Calculated properties

C solute at the fcc Ir Σ7 (321)[1̄11] STGB, at interstitial sites, 3.62 atoms nm⁻² of solute by r2SCAN meta-GGA => nearest-neighbor C-Ir distance (shortest) 2.00 Å, Bader charge of the C solute -0.57 e, change in grain boundary normal expansion with respect to the clean boundary 0.24 Å